Within DFT-PBEsol, randomly placed In atoms on Ir sites in Ir (space group Fm-3m) (2.9 per 100 lattice sites) is found to have a shortest distance from In to the nearest In of 2.82 Å, a shortest distance from In to the nearest Ir of 2.71 Å and a shortest distance from Ir to the nearest Ir of 2.63 Å.
Within RPBE//rev-vdW-DF2, the surface reaction Pt(CH$_{2}$CHCH$_{2}$)$_{2}$(ads) + O(ads) → Pt(CH$_{2}$CHCH$_{2}$)(CH$_{2}$CCH$_{2}$)(ads) + OH(ads) on Pt(111) (remark: this method puts whole depositions too far uphill) is found to have a reaction energy (each species adsorbed separately) of 0.00 eV.
Within DFT-HSE06, Hf$_{0.5}$Zr$_{0.5}$O$_{2}$ (polar orthorhombic Pca2₁) doped with Ag on 6.25% of the cation sublattice and charge-balanced by vacancies on 4.69% of O sites (0 GPa, Hf$_{15}$Zr$_{15}$Ag$_{2}$O$_{61}$ quasirandom supercell, single configuration) (remark: not checked against measurements) is found to have a mean optical permittivity of 4.50.
TiI4* dissociation to TiI3* + I* on the (111) face of Si-terminated C54 TiSi2 carrying 5.9 I per nm² (cell cross-section 1.36 nm^2) was studied in optB88-vdW//rev-vdW-DF2 (remark: the same calculation in rev-vdW-DF2 missed its lab check on clean surfaces' barriers; the layer has a lower arrangement that the search missed; the surface itself rearranges; only an estimate, as no saddle converged; it binds differently on the clean surface; the clean surface's value is doubtful), where its energy of the transition state less that on the clean surface, both relative to the gas equals 3.51 eV.
Within HSE06 (relaxed in HSE06), interstitial O$_{2}$ in a-InGaZnO$_{4}$ (cooling rate 3 K/ps) (mean across sites adjacent to voids) (remark: a learned potential made the glass; not checked against measurements; it may sooner change its charge at most sites; a lower hop is often missed; one hop doesn't show how mobile it is; the sites that gave a value needn't be typical) is found to have a lowest single-hop barrier (charge 0, O2 moves to another place) of 1.69 eV.
Within r2SCAN on HSE06 geometries, the point defect Fe$_\text{Si}$ in zinc blende Si$_{0.5}$Ge$_{0.5}$ (an ordered alloy, charge -2, spin 2, about Td symmetry, nucleus: Si with 4 Ge at 2.39 to 2.41 Å, 7.87 Å from the atom with the most spin, mean of 12 alike) (remark: the isotropic part lacks core polarization) is found to have an isotropic ²⁹Si hyperfine coupling a of -1.47 MHz and an axial ²⁹Si hyperfine coupling b (A∥ = a + 2b) of -0.31 MHz.
adsorbed CH$_{3}$OH on Rh(111) with preadsorbed PF$_{3}$ at 3.0 per nm² (slab cell with a surface area of 1.01 nm²) was studied in rev-vdW-DF2 (remark: this method missed its lab check on clean surfaces), where its adsorption energy (negative if bound) equals -0.78 eV and its change in adsorption energy from the clean surface (positive if weaker) equals -0.12 eV.
Within PBE0-D3(BJ)//ωB97X-D3(BJ) (ωB97X-V for some structures), an intermediate of the gas-phase oxidative addition Ru(CO)3 + GeH4 → RuH(GeH3)(CO)3 (singlet, with both the old and the new bonds) (remark: not checked against measurements) is found to have an enthalpy at 298 K relative to the separated reactants of -121.7 kJ/mol.